Hf<sub>0.5</sub>Zr<sub>0.5</sub>O<sub>2</sub> (polar orthorhombic, Pca2_1) co-doped with La on 6.25% and Ga on 6.25% of cation sites, with charge-compensating vacancies on 3.12% of the O sublattice, stress-free, one quasi-random Hf14Zr14La2Ga2O62 cell | PBEsol | mean static dielectric constant at fixed strain 24.4 | κ along the long axis a (static, fixed strain) 22.5 | κ along b (static, fixed strain) 24.7 | polar-axis (c) static dielectric constant, strain-clamped 26.1
product complex (PC) for the ligand exchange TaF<sub>5</sub>(g) + Al(C<sub>2</sub>H<sub>5</sub>)<sub>3</sub>(g) → Ta(C<sub>2</sub>H<sub>5</sub>)F<sub>4</sub>(g) + Al(C<sub>2</sub>H<sub>5</sub>)<sub>2</sub>F(g), singlet | r²SCAN-D4//ωB97X-D3(BJ) (remark: not checked against measurements) | ΔH_298 with respect to the isolated reactants -172.3 kJ/mol
4H-silicon carbide, Ga<sub>Si</sub>, 4H polytype, charge 0, spin 1/2, on the hexagonal site of Si, about C1 symmetry, nucleus: C with 4 Si at 1.89 to 1.91 Å, 2.98 Å from the atom with the most spin | HSE06 | A(¹³C) principal value (smallest in magnitude) -1.61 MHz | intermediate-magnitude principal value of the ¹³C hyperfine tensor -1.71 MHz | ¹³C hyperfine tensor eigenvalue with the largest absolute value 26.3 MHz | part of the ¹³C hyperfine constant a<sub>iso</sub> due to core-electron spin polarization -10.7 MHz
CoCl adsorbed on Co(0001) | optB88-vdW//rev-vdW-DF2 (remark: the same calculation in rev-vdW-DF2 missed its lab check) | formation energy (reference species: Co(s), HCl(g), H<sub>2</sub>(g)) -0.46 eV
gas-phase dissociative ionization e⁻ + TeH(SiMe3) → TeH⁺ + SiMe3 + 2 e⁻ | PBE0-D3(BJ)//ωB97X-D3(BJ) (remark: not checked against measurements) | 0 K thermochemical threshold energy 11.95 eV
reaction between adsorbed CH and one oxygen adatom giving adsorbed OH and a carbon adatom on the (10-11) face of ruthenium | r²SCAN+rVV10//rev-vdW-DF2 (remark: not checked against measurements) | ΔE<sub>rxn</sub> (species adsorbed separately) 0.38 eV
the gas-phase dissociative ionization e⁻ + SiMe3(NC4H8) → SiMe3⁺ + NC4H8 + 2 e⁻, ligand: pyrrolidino | ωB97M-V//ωB97X-D3(BJ) (remark: not checked against measurements) | 0 K thermochemical threshold energy 10.17 eV
cubic diamond (carbon), Sb<sub>C</sub>, neutral, 1 unpaired electron | HSE06 (partly with r²SCAN force constants) + T-matrix and Boltzmann transport (remark: the same calculation in r2SCAN missed its lab check; leaves out scattering by the defect's spin or reorientation; rough, as it's largely extrapolated to long waves; rough, as its electronic state depends on the k-points; the force constants are rough) | lattice thermal conductivity at 300 K for a defect concentration of 1 × 10²¹ cm⁻³ 106 W m⁻¹ K⁻¹